First-principles data

1. LaLuO3 in Pnma, (001) surface, 8.7 Å film: MACE-MPA-0 (machine-learned potential) surface energy 1.19 J/m2
2. In$_5$P$_3$As$_2$ in R3m, (11-20) slab, 6.3 Å thick film: PET-OMat-S (machine-learned potential) surface energy 0.54 J/m2
3. 3C-Ag, (001) slab, 8.3 Å thick film: LDA (remark: doubtful: it includes the strain energy of another functional's geometry) surface energy 1.24 J/m2; vs measured: Ag (Fm-3m): mean surface energy = 1.14 J/m² (crystal-vapour)
4. zinc-blende AlSb, (110) slab, 15.2 Å thick film: LAK (remark: doubtful: it includes the strain energy of another functional's geometry) surface energy 0.68 J/m2